Computed values

Crystal & Space group & System & Functional & Remark & Result \\
\hline
tetragonal CrAu12Ag3 & P4/mmm & neutral Ag monovacancy (V_Ag) (site 2 of 2), 32-atom cell, from the pure elements & optB86b-vdW & doubtful: it includes the strain energy of another functional's geometry & E_form 2.34 eV \\
monoclinic Nb2Sn3S6Se4 & Cm & free-standing 2D crystal, 1 layer & rVV10 & - & computed minimum direct energy gap 0.408 eV \\
rhombohedral cadmium(II) oxide (CdO) & R3m & substitutional N on the O site (N_O) (site 1 of 3), 1 in 12 & r2SCAN & - & total magnetic moment per cell 1.031 μ_B; highest spin moment of any atom 0.619 μ_B \\
orthorhombic YMn4Si2 & Cmmm & (110)-oriented surface, 14.7 Å film & SevenNet-l3i5 (machine-learned potential) & - & specific surface energy 1.94 J/m2 \\
tetragonal Sr3CaS4 & P4/mmm & substitutional N on the S site (N_S) (next to 6 Sr), 1 in 16 & PBEsol & - & computed widest band gap in the vicinity of the Fermi level 1.586 eV; computed E_LUMO − E_HOMO 0.121 eV \\
orthorhombic HfZrTi2Si8 & Pmm2 & substitutional Sc on the Zr site (Sc_Zr), 1 in 4 & HSE12 & - & mean density of states in a window of roughly ±0.4 eV centred on EF 0.174 states/eV per atom \\
triclinic RuCo3Ni2Cu2 & P-1 & - & r2SCAN & - & mean Co–neighbor distance (12 nearest neighbors) 2.536 Å \\
monoclinic bismuth tantalate (BiTaO4) & Cm & (010)-oriented surface, 7.9 Å film & WC & - & EA 3.34 eV \\
rhombohedral Ta3C2 & R-3c & - & PET-OMat-S (machine-learned potential) & - & cell volume per atom 12.9 Å3/atom \\
SrSO3 & P21/m & (010) surface, 10.5 Å film & LDA & - & ionization potential 6.01 eV \\
hexagonal tungsten telluride (WTe2) & P-6m2 & free-standing 2D crystal, 2 layers & HISS+SOC & - & computed minimum direct energy gap 1.071 eV \\
hexagonal RbZnP & P-6m2 & - & MACE-MPA-0 (machine-learned potential) & - & Hill-averaged shear modulus GH 21.87 GPa; Hill Young's modulus EH 54.59 GPa; c11 97.96 GPa; c12 37.56 GPa; c13 12.44 GPa; c33 42.43 GPa \\